CsCl-type OsAl(110) with a flat, clean surface (primitive surface cell) was studied in r2SCAN + Boltzmann transport (remark: this method missed its lab check on pure metals; the bare face reconstructs in a wider cell), where its complement of the specularity parameter, 1 - p (0 for specular scattering) equals 0.496, its dρ/d(1/t) per surface in the thick-film limit, averaged over transport directions equals 5.43 μΩ cm nm, its resistivity size-effect coefficient per surface, Δρ × t, thick-film limit, transport along [001] equals 0.57 μΩ cm nm, its resistivity size-effect coefficient per surface, Δρ × t, thick-film limit, transport along [1-10] equals 10.25 μΩ cm nm, its unrelaxed 1 − p, with p the Fuchs specularity parameter (0 for specular reflection) equals 0.476 and its dρ/d(1/t) per surface in the thick-film limit for specularity parameter p = 0 equals 10.95 μΩ cm nm.

The Cd solute atom at the (111) surface of Pd (palladium) (Fm-3m) (unreconstructed, with the A step (close-packed, with a square microfacet), on the vicinal (557) surface with terraces 13.4 Å wide, one Cd per 8.2 Å of step) was studied in RPBE on rescaled PBEsol geometries (remark: not checked against measurements), where its step binding energy (most stable step site vs. most stable terrace site, positive if the step is favored) equals 0.06 eV, its ΔE_step per unit step length (Cd, terrace → step) equals -7 meV/Å, its log₁₀(θ_step/θ_terrace) for the most favorable step and terrace sites in the dilute Boltzmann limit at 25 °C equals 1.0, its log₁₀(θ_step/θ_terrace) for the most favorable step and terrace sites in the dilute Boltzmann limit at 200 °C equals 0.7 and its log₁₀(θ_step/θ_terrace) for the most favorable step and terrace sites in the dilute Boltzmann limit at 400 °C equals 0.5.

Within DFT (PBEsol), Yb-doped antipolar orthorhombic Pbca Hf0.5Zr0.5O2 with 6.25% Yb on the cation sites and 1.56% charge-compensating O vacancies on the O sites (stress-free, one quasi-random Hf15Zr15Yb2O63 cell) (remark: not checked against measurements) is found to have a pseudocubic short-axis length of 5.020 Å, a middle pseudocubic lattice parameter of 5.083 Å and a maximum pseudocubic lattice parameter of 5.241 Å.

Within DFT (r2SCAN), an O atom (bonded to 1 In and 2 Ga; 2.61 Å from the defect) at interstitial H (charge -1; as a hydroxyl; nearest metals Ga at 2.3 Å, In at 2.4 Å, Ga at 2.4 Å, Ga at 2.6 Å and In at 3.0 Å) in amorphous InGaZnO4 (remark: not checked against measurements; a learned potential made the glass; metals trap two of the electrons, and in HSE06 such forms are almost never as stable as charge +1; includes a lasting rearrangement of the glass; without the cell's charged background, about 0.2 eV higher per unit of positive charge; with the core hole its sign may differ) is found to have an initial-state O 1s core-level binding energy shift relative to the O average in the defect-free film of -0.10 eV and an O 1s BE shift (initial state only, same atom, defective minus pristine) of -0.06 eV.

interstitial boron just below the silicon-terminated (112) surface of tetragonal MoSi2 (1.2 B atoms/nm², most stable site 2.15 to 4.3 Å deep) was studied in r2SCAN+rVV10 on rescaled rev-vdW-DF2 geometries (remark: the same calculation in rev-vdW-DF2 missed its lab check on pure metals), where its incorporation energy of B with μ_B = E(BH3) − 3/2 E(H2) (gas-phase molecules, negative when exothermic) equals -0.23 eV and its energy referenced to boron adsorbed on the surface equals -0.41 eV.

RuO4 on bare tetragonal rutile TiO2(110) (coverage 0.87 per nm², intact) was studied in r2SCAN+rVV10, where its deformation energy of the surface equals 0.08 eV, its molecular deformation energy on adsorption equals 0.02 eV, its interaction energy of adsorbate and substrate frozen in their adsorbed geometries equals -1.15 eV, its nonlocal dispersion contribution to the adsorption energy equals -0.37 eV, its adsorption-induced change in zero-point energy equals 0.02 eV and its largest harmonic wavenumber of the adsorbed species equals 998 1/cm.

A B_i center in MgO (magnesium oxide) was studied in r2SCAN with HSE06 band edges (remark: a lower state may be missing; such peaks were too low in GaN), where its vertical emission energy for radiative hole capture by the 0 state equals 3.15 eV.

Within HSE06 on r2SCAN+rVV10 geometries, a Pca2_1 HfO2 (001) slab in vacuum (8 cation layers) (polar axis c, with 2 H2O taken up on each face per 26 Å² cell, faces named by its polarization as cut) (remark: not checked against measurements; the film left that phase as it relaxed, and what it became depends on the search) is found to have a slab energy in excess of the bulk crystal and free H2O at 0 K, divided by the total area of both surfaces of -0.186 J/m^2 and a relative energy (references: bulk monoclinic P21/c and free H2O, 0 K) of 34.5 meV per cation.

A Cu_Al center in AlSb (aluminum antimonide) (charge -2, no free-carrier scattering, 1e20 defects/cm³, 300 K, relaxation-time approximation) was studied in HSE06 (partly with r2SCAN force constants) + T-matrix and Boltzmann transport (remark: the same calculation in r2SCAN missed its lab check on dopants that give free carriers; the defect's scattering is probably a little low), where its ν at 50% cumulative κL equals 1.3 THz and its phonon mean free path (MFP) at which cumulative κ reaches 50% of the total equals 300 nm.

the hcp Ru(0001) / Pd3Si-terminated Fe2P-type Pd2Si(0001) junction (listed from the bottom up, matched at 16:3 surface cells, strained by up to 1.8%, each crystal's close-packed rows turned from the last one's by 21°) was studied in DFT (r2SCAN) (remark: an idealized interface), where its interlayer distance, lower Ru to upper Pd2Si equals 2.20 Å, its shortest interfacial Ru–Si bond length, lower Ru to upper Pd2Si equals 2.33 Å and its shortest interfacial Ru–Pd bond length, lower Ru to upper Pd2Si equals 2.64 Å.

Within RPBE//rev-vdW-DF2, the reaction Ru(acac)3* → Ru(acac)2* + acac* on Al-terminated RuAl(100) precovered with 1.2 acac per nm² (1.61 nm² cell, acac: acetylacetonate) (remark: the path may rise further; any barrier to entering the layer is left out; only an estimate, as no saddle converged) is found to have a saddle-point energy with respect to the gaseous reactant of -0.30 eV.

Within ωB97M-V//ωB97X-D3(BJ), gaseous SnMeI2 (name: diiodo(methyl)tin) (remark: not checked against measurements) is found to have an IP_vert of 8.03 eV, a first adiabatic ionization energy of 7.29 eV and an adiabatic electron affinity EA_ad of 3.24 eV.

The C_i–O_i complex in Si (silicon) (charge +1, Cs symmetry) was studied in HSE06 at r2SCAN's lattice, where its mean bond length d_C–Si from the defect C to its 3 nearest Si atoms (64-atom host supercell, 1×1×1 k-mesh) equals 1.803 Å and its mean bond length d_O–Si from the defect O to its 2 nearest Si atoms (64-atom host supercell, 1×1×1 k-mesh) equals 1.762 Å.

Within G0W0@r2SCAN + r2SCAN+rVV10 relaxation energies, Ni on W's site in 2H-WS2 (P63/mmc) (remark: less sure for a partly filled d or f shell; a charge may not be stable; a lower state may be missing; a doubtful quasiparticle; not converged with the cell's size; not checked against measurements) is found to have a (2−/−) defect level above the top of the valence band of 1.51 eV.

Within DFT (r2SCAN), an O vacancy holding one H in amorphous Ga-Zn oxide (Ga:Zn = 1:1) (charge -1, with H bonded to Zn at 1.65 Å, Zn at 1.70 Å, and 2.54 Å from the nearest O) (remark: a learned potential made the glass; this method's wavenumbers just missed their lab check) is found to have a highest harmonic wavenumber of H of 1594 1/cm and a H Bader charge of -0.43 e.

H interstitial in amorphous In-Ga-O (In:Ga = 2:1) (charge -1, as a hydroxyl whose O is bonded to In at 2.08 Å, In at 2.18 Å, with the next O 1.63 Å from H) was studied in DFT (r2SCAN) (remark: a learned potential made the glass; this method's wavenumbers just missed their lab check), where its O-H stretching mode frequency (harmonic) equals 3063 1/cm, its interatomic distance of the O–H bond equals 0.995 Å and its H Bader charge equals 0.60 e.

Within HSE06-D3//r2SCAN+rVV10, TiCl4 on the unpassivated (111) face of bixbyite-phase In2O3 (coverage 0.56 per nm², intact) (remark: not checked against measurements; partly dissociated, with a bond stretched by over 18%; at best metastable, as a reacted form is lower in r2SCAN+rVV10; a bond of the surface opens) is found to have an energy of adsorption, negative when adsorption is favorable of -2.76 eV.

Within transition-state theory on r2SCAN+rVV10, the reaction MoO2Cl2 → MoO2Cl* + Cl* at a full inhibitor layer of acetic acid (bound by AcOH → C2H3O2* + ½ H2; 6.7 per nm²), less one molecule per cell, on bare Cu(111) (1.48 nm² cell, gas at 10 Pa) (remark: not checked against measurements; from a constrained structure, not a true saddle; the inhibitors move aside, over an unknown barrier; the product can fall back, so it assumes a further step that takes 1 s; the top may be a constrained point on the way into the layer; with estimated vibrations) is found to have a base-10 logarithm of the per-site net rate in s⁻¹ at 250 °C, assuming no competing reactions of 2.9, a base-10 logarithm of the per-site net rate in s⁻¹ at 400 °C, assuming no competing reactions of -0.6 and a base-10 logarithm of the per-site net rate in s⁻¹ at 550 °C, assuming no competing reactions of -2.8.

Within r2SCAN+rVV10//rev-vdW-DF2, Mo(PhEt)2 adsorbed on Mo(110) precovered with 9.1 NH per nm² (1.75 nm² cell, PhEt: ethylbenzene) (remark: the same calculation in rev-vdW-DF2 missed its lab check on clean surfaces; the program warned about an electronic state; it binds differently on the clean surface) is found to have an adsorption energy relative to that on the clean surface (positive = destabilized) of 1.45 eV.

Within transition-state theory on optB88-vdW//r2SCAN+rVV10, the reaction [C4H8O]* + Mo(CO)6 → [C4H8O]Mo(CO)5* + CO at a full inhibitor layer of butanal (bound by butanal → C4H8O*; 0.9 per nm²) on amorphous Si3N4 with 4.3×10¹⁴ cm⁻² NH2 and 4.3×10¹⁴ cm⁻² NH (1.16 nm² cell, gas at 10 Pa) (remark: not checked against measurements; a higher saddle may lie on the way; from a constrained structure, not a true saddle; its edge-sharing tetrahedra may be unusually reactive; one patch of a glass that a learned potential made; the slab has a lower form; with estimated vibrations) is found to have a log10 k_fwd (k_fwd in s⁻¹, adsorbed reactant) at 250 °C of -11.1.

Within HSE06-D3(BJ)//r2SCAN+rVV10, the reaction O-H* + GeH4 → O-GeH3* + H2 on OH-terminated amorphous Al2O3 (7.2 OH nm⁻²) (1.11 nm² cell) (remark: r2SCAN+rVV10 missed its lab check on barriers; a higher saddle may lie on the way; a lower path may exist; one patch of a glass that a learned potential made; other bonds change too; the slab has a lower form) is found to have an energy of the transition state with respect to the separated reactants of 1.21 eV.

Within harmonic transition-state theory on rev-vdW-DF2, the reaction Ti(N(CH3)2)2Cl2* + Al(N(CH3)2)2* → Al(N(CH3)2)2Cl* + Ti(N(CH3)2)2Cl* on Al-terminated γ-TiAl(110) (remark: this method missed its lab check on barriers; close to its periodic image, so may depend on the cell's size) is found to have a lg(k_rev/s⁻¹) at 300 °C, site-normalised, unit coverages of 7.0.

Within transition-state theory on rev-vdW-DF2//r2SCAN+rVV10, the reaction SiH4(g) → SiH3* + H* (dissociative adsorption; SiH3 goes to the As atom and H to the Ga atom) at the two atoms of one dimer (bare Ga and bare As) on clean GaAs(001)-c(4×4)α (the dimer is the middle one of its block, 1.28 nm² cell) (remark: r2SCAN+rVV10 missed its lab check on barriers) is found to have a log10 of the reaction rate per free site in s⁻¹ from the gas at 1 Torr and 400 °C of -3.4, a log10 of the reaction rate per free site in s⁻¹ from the gas at 1 Torr and 550 °C of -2.2, a log10 of the reaction rate per free site in s⁻¹ from the gas at 1 Torr and 700 °C of -1.3, a log10 of the rate constant in s⁻¹ from the adsorbed state at 400 °C of 4.1 and a log10 of the rate constant in s⁻¹ from the adsorbed state at 550 °C of 5.5.

The reaction O-H* + Ru(tmm)(CO)3 → O-Ru(CO)3(tmm·H)* (Ru(tmm)(CO)3 = tricarbonyl(trimethylenemethane)ruthenium) at a full inhibitor layer of butyl(dimethylamino)dimethylsilane (bound by SiMe2(nBu)(NMe2) + H* → SiC6H15* + C2H7N; 2.1 per nm²) on OH-terminated amorphous SiO2 (4.1 OH nm⁻²) (1.45 nm² cell, gas at 10 Pa) was studied in transition-state theory on optB88-vdW//r2SCAN+rVV10 (remark: not checked against measurements; from a constrained structure, not a true saddle; one patch of a glass that a learned potential made; the product can fall back, so it assumes a further step that takes 1 s; the slab has a lower form; with estimated vibrations), where its base-10 logarithm of the per-site net rate in s⁻¹ at 150 °C, assuming no competing reactions equals -15.2, its base-10 logarithm of the per-site net rate in s⁻¹ at 250 °C, assuming no competing reactions equals -15.0 and its base-10 logarithm of the per-site net rate in s⁻¹ at 350 °C, assuming no competing reactions equals -14.9.